Calculated properties

tetragonal strontium titanium oxide, point defect Mo_Ti, charge 0, spin 1, about C4h symmetry, nucleus: Mo with 6 O at 1.96 to 2.02 Å, part of the defect and with the most spin by PBEsol on HSE06 geometries (remark: not checked against measurements; some of the distortion may be the host's own) → CQ(⁹⁵Mo) 0.98 MHz
wurtzite gallium(III) nitride (#186), point defect Mo_i, charge +1, spin 1/2, about C3v symmetry, nucleus: Mo with 6 N at 2.25 to 2.36 Å and 6 Ga at 2.30 to 2.69 Å, part of the defect and with the most spin by DD-PBE0 on HSE06 geometries (remark: not checked against measurements) → CQ(⁹⁵Mo) -4.18 MHz